Task: estimate the r2SCAN+rVV10 result for ZrPtGe(001) on cubic SrZrO3(100) (remark: this method failed a lab check: work of separation).
Answer: ideal work of separation 1.50 J/m²

Task: estimate the r2SCAN+rVV10 result for Rb2S3(010) on Ca3Ti2O7(100).
Answer: ideal work of separation 0.49 J/m², shortest interfacial contact distance 2.70 Å and interface dipole Δ -0.69 eV

Task: estimate the r2SCAN+rVV10 result for ScPt(110) on AlInP2(112) [zincblende (110)] (remark: this method failed a lab check: work of separation).
Answer: ideal work of separation 2.01 J/m²

Q: What does r2SCAN+rVV10 give for Fm-3m Cu(111) on R-3m Ba3V2O8(0001) (remark: this method failed a lab check: work of separation)?
A: The ideal work of separation is 0.41 J/m².

Q: What does r2SCAN+rVV10 give for Rh(001) on LiF(001) (rock salt structure) (remark: this method failed a lab check: a work of adhesion's change between two substrates)?
A: The ideal work of separation is 0.46 J/m², the effective work of adhesion min(W_sep, 2γ_metal) is 0.46 J/m² and the wetting angle θ is 148 deg.

Task: estimate the r2SCAN+rVV10 result for Fm-3m K2Pt(110) on F-43m InAs(110).
Answer: ideal work of separation 0.99 J/m², shortest interfacial contact distance 2.42 Å and interface dipole Δ -2.20 eV

Task: estimate the r2SCAN+rVV10 result for TiC(100) on AuSn(10-11).
Answer: ideal work of separation 1.90 J/m², shortest interfacial contact distance 2.22 Å and contact potential across the interface 0.25 eV

Task: estimate the r2SCAN+rVV10 result for HgCdTe2(100) [zincblende (110)] on InGaSb2(100) [zincblende (110)], fit 3.
Answer: work of separation W_sep 0.93 J/m², shortest interfacial contact distance 2.77 Å and interface dipole Δ 0.03 eV

Task: estimate the r2SCAN+rVV10 result for Nb2GaC(0001) on tetragonal HfO2(101) (remark: this method failed a lab check: work of separation).
Answer: ideal work of separation 2.16 J/m²

Q: What does r2SCAN+rVV10 give for InGaN2(100) [wurtzite (11-20)] on FeAs2(010)?
A: The ideal work of separation is 1.59 J/m², the shortest interfacial contact distance is 1.86 Å and the interface dipole Δ is 0.32 eV.

Task: estimate the r2SCAN+rVV10 result for CrB(021) on NiGe(001).
Answer: ideal work of separation 3.67 J/m², shortest interfacial contact distance 1.98 Å and contact potential across the interface 0.88 eV

Task: estimate the r2SCAN+rVV10 result for InGaAs2(100) [zincblende (110)] on ZnSnP2(110).
Answer: work of separation W_sep 1.71 J/m², shortest interfacial contact distance 2.35 Å and interface dipole Δ -0.02 eV

Q: What does r2SCAN+rVV10 give for TiAl3(112) on BaPdS2(010) (remark: this method failed a lab check: work of separation)?
A: The ideal work of separation is 1.01 J/m².

Q: What does r2SCAN+rVV10 give for Ca3WO6(10-1) on CdTe(110)?
A: The ideal work of separation is 0.53 J/m², the shortest interfacial contact distance is 2.21 Å and the interface dipole Δ is -0.75 eV.

Task: estimate the r2SCAN+rVV10 result for TbHg(110) on YNiBi(110) (remark: this method failed a lab check: work of separation).
Answer: ideal work of separation 1.97 J/m²

Q: What does r2SCAN+rVV10 give for a Rh(111) coating on Pt-terminated PtCoO2(0001)?
A: The ideal work of separation is 5.37 J/m², the effective work of adhesion min(W_sep, 2γ_metal) is 5.34 J/m², the wetting angle θ is 0 deg and the interface spacing is 2.29 Å.